DFT results

With r2SCAN+U+rVV10, we obtain for titanium trichloride (space group C2/m, No. 12) (remark: the magnetic order is undecided) a net magnetic moment μ of 0.25 Bohr magnetons per atom.
With r²SCAN, we obtain for Ca<sub>2</sub>CoNi<sub>3</sub> (space group R-3m, No. 166) a ΔE<sub>f</sub> of -0.05 eV/atom.
With r²SCAN, we obtain for ScVPd<sub>2</sub>Sn<sub>2</sub> (space group I-42d, No. 122) a net magnetic moment μ of 0.00 Bohr magnetons per atom.
Calculations on Hf<sub>5</sub>Ni<sub>12</sub> (space group I-4m2, No. 119) with r²SCAN yield an average volume per atom of 13.8 Å3/atom.
Calculations on EuOs<sub>2</sub>Ge<sub>2</sub> (space group I4/mmm, No. 139) with r²SCAN yield a bulk modulus of 125 GPa.
With r²SCAN, we obtain for EuCu<sub>2</sub> (space group Imma, No. 74) a crystal density of 8.09 g/cm³, a signed distance to the hull of all other phases (positive above) of 2 meV/atom, an energy of cohesion of 3.43 eV/atom and a total density of states (TDOS) at E<sub>F</sub> of 0.52 per eV per atom.
Calculations on NaTl2InF6 (space group Fm-3m) with r2SCAN+rVV10 yield a bulk modulus of 53 GPa.
Calculations on FeO(OH) (space group P1) with r²SCAN yield a ΔE<sub>f</sub> of -1.37 eV/atom. In experiments on Fe2O3(H2O) (phase not stated), the formation enthalpy is -267.2 kcal/mol (298 K).
With r²SCAN, we obtain for Eu<sub>2</sub>ZnH<sub>4</sub>I<sub>2</sub> (space group C2, No. 5) a crystal density of 5.39 g/cm³, a signed distance to the hull of all other phases (positive above) of 42 meV/atom and an energy of cohesion of 2.82 eV/atom.
With G0W0@r2SCAN, before the exciton, we obtain for Lu<sub>3</sub>SeSF<sub>5</sub> (space group R3m, No. 160) a calculated QP gap E<sub>g</sub> (G₀W₀, no e–h interaction) of 4.32 eV.
Calculations on TaPd<sub>2</sub> (space group Immm, No. 71) with PBE yield a ΔE<sub>f</sub> of -0.46 eV/atom.
Calculations on ScBe<sub>2</sub>CN (space group P3m1, No. 156) with r2SCAN+rVV10 yield an average volume per atom of 8.6 Å3/atom.
With r2SCAN+rVV10, we obtain for BiOsO<sub>4</sub> (space group C2/c, No. 15) a maximum local moment m<sub>max</sub> of 1.11 μ_B, a magnetization of 0.00 T and a min(E<sub>non</sub>-FM) − E<sub>FM</sub> of -211 meV per magnetic atom.
Calculations on Li<sub>2</sub>Fe<sub>3</sub>RuO<sub>8</sub> (space group P4<sub>3</sub>32, No. 212) with r2SCAN+U yield a crystal density of 4.55 g/cm³ and a signed distance to the hull of all other phases (positive above) of 33 meV/atom.
Calculations on Be<sub>3</sub>Sc<sub>2</sub>F<sub>12</sub> (space group P2<sub>1</sub>3, No. 198) with DD-r2SCANH yield a calculated energy band gap of 14.52 eV.
Calculations on K2CdGeO4 (space group I-4) with r²SCAN yield an average volume per atom of 16.6 Å3/atom.